Simulation summary

| Compound | System | Theory | Remark | low-temperature edge of the ALD window for temperatures scanned from 50 to 400 °C [°C] |
|---|---|---|---|---|
| ABC-type thermal Rh ALD on Rh(100) (A: Rh(acac)(CO)2, B: O3, C: H2) | doses: 10 Pa for 2 s then 100 Pa for 10 s then 100 Pa for 10 s, with 5 s purges, acac: acetylacetonate | a mean-field microkinetic model on RPBE//rev-vdW-DF2 (worse than guessing on published processes) | this model missed its lab check; the model has no sink for the precursor's carbon, so any that stays limits growth; saturation is unsure, as dense layers rebuild the surface | 75 |